HSE06 hybrid DFT gives Ba$_{2}$SbTeSe$_{5}$ (Cmc2$_{1}$) a theoretical bandgap of 0.00 eV.

r2SCAN meta-GGA gives Fe$_{6}$Ge$_{5}$ (C2/m) a density ρ of 8.00 g cm⁻³.

r²SCAN+rVV10 gives C$_{7}$H$_{4}$CdN$_{4}$O$_{3}$ (P2$_{1}$/c) a G of 8.4 GPa, a modulus of elasticity in tension of 22.8 GPa, a negative ratio of transverse to axial strain of 0.37, a density ρ of 2.57 g cm⁻³, a bulk modulus of 24.0 GPa and a universal anisotropy of 3.3.

r²SCAN+U predicts that Bi$_{2}$CuIrO$_{8}$ (Cmmm) has a volume per atom of 12.4 Å^3/atom.